[SevenNet-0+D3(BJ) (machine-learned potential)] K2SrZn2Se3S (space group Cm): arithmetic mean of the Voigt and Reuss shear moduli = 11.78 GPa, E_VRH = 30.55 GPa, maximum phonon frequency at Γ (simulation cell) = 222.7 cm^-1, isotropic Poisson ratio (VRH) = 0.297, longitudinal wave velocity of the polycrystalline aggregate = 3.231 km s⁻¹, polycrystalline transverse sound velocity = 1.735 km s⁻¹
[PET-OMat-S (machine-learned potential)] FeNi4 (space group C2/m): arithmetic mean of the Voigt and Reuss shear moduli = 92.11 GPa, E_VRH = 232.3 GPa, isotropic Poisson ratio (VRH) = 0.261, longitudinal wave velocity of the polycrystalline aggregate = 5.683 km s⁻¹, polycrystalline transverse sound velocity = 3.231 km s⁻¹, ΘD (elastic) = 481.7 K
[PBEsol] AsGa5Sb2Se3 (space group Pmm2): arithmetic mean of the Voigt and Reuss shear moduli = 20.44 GPa, E_VRH = 51.63 GPa, maximum phonon frequency at Γ (simulation cell) = 276.1 cm^-1, ΔH_mix relative to Ga5As3Se3 (Pmm2) and Ga5Sb3Se3 (Pmm2) = 10.24 meV atom⁻¹, isotropic Poisson ratio (VRH) = 0.263, longitudinal wave velocity of the polycrystalline aggregate = 3.514 km s⁻¹
[SevenNet-0 (machine-learned potential)] VFe5C2 (space group P21): arithmetic mean of the Voigt and Reuss shear moduli = 34.92 GPa, E_VRH = 98.46 GPa, maximum phonon frequency at Γ (simulation cell) = 561.9 cm^-1, ΔH_mix relative to V3C (Pnma) and Fe3C (Pnma) = -36.07 meV atom⁻¹, isotropic Poisson ratio (VRH) = 0.410, longitudinal wave velocity of the polycrystalline aggregate = 5.492 km s⁻¹
[PET-OMat-S (machine-learned potential)] Co4MnTe6 (space group R-3) (remark: not the ground state): arithmetic mean of the Voigt and Reuss shear moduli = 35.41 GPa, E_VRH = 92.23 GPa, C11 = 127.8 GPa, C12 = 50.25 GPa, C13 = 60.89 GPa, C33 = 102.2 GPa
[PET-OMat-S (machine-learned potential)] GeMn3 (space group Pm-3n): arithmetic mean of the Voigt and Reuss shear moduli = 86.08 GPa, E_VRH = 218.4 GPa, C11 = 269.0 GPa, C12 = 101.5 GPa, C44 = 87.68 GPa, isotropic Poisson ratio (VRH) = 0.269
[PET-MAD-S 1.6 (machine-learned potential)] Al2Ga4P3Sb3 (space group Cm): arithmetic mean of the Voigt and Reuss shear moduli = 37.38 GPa, E_VRH = 93.34 GPa, isotropic Poisson ratio (VRH) = 0.248, calculated Vickers hardness (empirical relation) = 5.644 GPa
[HSE06+D3(BJ)] BiBr3 (space group R-3): arithmetic mean of the Voigt and Reuss shear moduli = 6.84 GPa, E_VRH = 17.60 GPa, C11 = 26.18 GPa, C12 = 11.57 GPa, C13 = 6.99 GPa, C33 = 21.31 GPa